DFT results

Formula & System & Functional & Remark & Result \\
\hline
an isolated pair of neutral Se and Ru atoms & lowest electronic state found, classical scattering by the repulsive part of the potential, Se striking Ru at rest, by laboratory energy & scalar-relativistic r²SCAN & not checked against measurements & Sn at 178 eV 390 eV Å²; Sn at 534 eV 760 eV Å²; Sn at 1781 eV 1370 eV Å²; Sn at 5344 eV 2180 eV Å² \\
isolated system of one neutral helium atom and one neutral sulfur atom & lowest-lying state found, classical elastic scattering, repulsive part of the interaction, He initially at rest, vs. S lab kinetic energy & scalar-relativistic r²SCAN & not checked against measurements & Sn at 901 eV 192 eV Å²; Sn at 2703 eV 277 eV Å²; Sn at 9010 eV 295 eV Å²; Sn at 27029 eV 255 eV Å² \\
isolated system of one neutral palladium atom and one neutral barium atom & lowest-lying state found, classical elastic scattering, repulsive part of the interaction, Ba initially at rest, vs. Pd lab kinetic energy & scalar-relativistic r²SCAN & not checked against measurements & Sn at 177 eV 454 eV Å²; Sn at 532 eV 915 eV Å²; Sn at 1775 eV 1770 eV Å²; Sn at 5325 eV 2870 eV Å² \\
isolated system of one neutral potassium atom and one neutral gold atom & lowest-lying state found, classical elastic scattering, repulsive part of the interaction, K initially at rest, vs. Au lab kinetic energy & scalar-relativistic r²SCAN & not checked against measurements & Sn at 604 eV 735 eV Å²; Sn at 1811 eV 1380 eV Å²; Sn at 6038 eV 2540 eV Å²; Sn at 18113 eV 3970 eV Å² \\